DFT results

Crystal  Symmetry  Theory  per-atom electron population of the occupied Cs(5p) states  Cs 5p-band center vs. EF (occupied states) [eV]  per-atom electron population of the occupied Zn(3d) states  Zn 3d-band center vs. EF (occupied states) [eV]  per-atom electron population of the occupied Sn(5s) states  Sn 5s-band center vs. EF (occupied states) [eV]
Sn₄ZnCs₃  Pmmn  r2SCAN meta-GGA  6.0  -10.53  10  -7.90  1.7  -7.15